We ran r2SCAN+rVV10 on a free-standing (100) film of 8 cation layers cut from tetragonal (P42/nmc) ZrO2 (indexed on a 3.6 × 3.6 × 5.2 Å cell, with 1 NH3 taken up on each face per 37 Å² cell) (remark: not checked against measurements; it may have no barrier to the lower form; sensitive to the arrangement of H; only metastable; the k-mesh can miss a band edge) and found that its ionisation energy on the higher-vacuum-level side is 6.13 eV, its ionisation energy on the lower-vacuum-level side is 5.18 eV, its electron affinity (EA) at the higher-vacuum-level face is 2.68 eV, its EA (lower-vacuum-level face) is 1.74 eV and its calculated band gap (counting any surface states) is 3.44 eV. We ran r2SCAN+rVV10 on an unsupported 6-cation-layer Hf₀.₅Zr₀.₅O₂ (001) slab cleaved from the centrosymmetric orthorhombic Pbcn phase (hkl relative to a 5.0 Å × 5.7 Å × 5.2 Å cell, alternating Hf and Zr cation planes, each surface covered with 1 H₂O per 28 Å² cell) (remark: not checked against measurements; sensitive to the arrangement of H; the k-mesh can miss a band edge) and found that its ionisation energy I (mean of top and bottom faces) is 6.47 eV, its electron affinity χ (two-surface average) is 1.79 eV and its calculated band gap (counting any surface states) is 4.67 eV.